When BaTiSi3O9(0001) (P-6c2) on a Bi2O2Te(112) (I4/mmm) substrate is calculated with r²SCAN+rVV10 with HSE06 band edges, the barrier height for holes going from BaTiSi3O9 to Bi2O2Te is -3.05 eV and the barrier height for electrons going from Bi2O2Te to BaTiSi3O9 is 1.81 eV.
We ran r²SCAN+rVV10 on CuAlS2(110) (I-42d)/Cu2SiSe3(010) (Cc) and found that its work of separation is 1.25 J/m^2, its shortest interatomic distance across the interface is 2.23 angstrom and its interface dipole Δ is -0.181 eV.
When PrN(100) (Fm-3m)/ZnTe(110) (F-43m) is calculated with r²SCAN+rVV10, the work of separation is 0.579 J/m^2, the shortest interatomic distance across the interface is 1.96 angstrom and the interface dipole Δ is -1.99 eV.
We ran r²SCAN+rVV10 with HSE06 band edges on CaMg2Sb2(0001) (P-3m1) on a GaAs(110) (F-43m) substrate, fit 3 and found that its barrier height for holes going from CaMg2Sb2 to GaAs is 0.349 eV and its barrier height for electrons going from GaAs to CaMg2Sb2 is 0.218 eV.
When HfO2(100) (Pca21)/Sr2Ge(100) (Pnma) is calculated with r²SCAN+rVV10, the work of separation is 0.954 J/m^2, the shortest interatomic distance across the interface is 2.47 angstrom and the interface dipole Δ is 1.24 eV.
We ran r²SCAN+rVV10 on AlP(110) (F-43m)/SnS(100) (Pnma), fit 2 and found that its work of separation is 0.356 J/m^2, its shortest interatomic distance across the interface is 2.33 angstrom and its interface dipole Δ is 1.11 eV.
When NaErS2(10-14) (R-3m)/InP(110) (F-43m) is calculated with r²SCAN+rVV10, the work of separation is 0.644 J/m^2, the shortest interatomic distance across the interface is 2.69 angstrom and the interface dipole Δ is -1.03 eV.
When Pca21 CoAsS(010) on F-43m GaP(110), fit 2 is calculated with r²SCAN+rVV10 with HSE06 band edges, the barrier height for holes going from CoAsS to GaP is -0.271 eV and the barrier height for electrons going from GaP to CoAsS is -0.699 eV.